First-principles data

## InHg2LiSe2S2 in C2, periodic 1/1 multilayer
MACE-MPA-0 (machine-learned potential) results
volume: 26.9 Å³/atom

## Cu6PtPdMg4 in R-3m, periodic 2/2 multilayer
r2SCAN results
density: 7.356 g/cm³
mean distance to the nearest neighbour: 2.593 Å
lattice constant a: 4.856 Å
lattice constant c: 51.73 Å
mean distance from Pd to its 12 nearest neighbours: 2.715 Å
mean distance from Pt to its 12 nearest neighbours: 2.710 Å

## strontium superoxide in P2/m
PBEsol results
lattice constant a: 3.425 Å
lattice constant b: 3.496 Å
lattice constant c: 6.123 Å
density: 3.442 g/cm³
mean distance to the nearest neighbour: 1.600 Å
β of the conventional cell: 94.18 °

## Ni2FeNb in P4/mmm
PET-OMat-S (machine-learned potential) results
formation energy: -0.17 eV/atom